compound  system  theory  remark  electron affinity χ [eV]
S4 Se1 Sn3 Te1  isolated sheet  PBEsol  doubtful  5.1